Calculated properties

TiBi2O5 in Cmc21, No. 36 by r²SCAN => total magnetic moment per atom 0.00 μB per atom
Ga4SrSe7 in Pc, No. 7 by r2SCAN+rVV10 => total magnetic moment per atom 0.00 μB per atom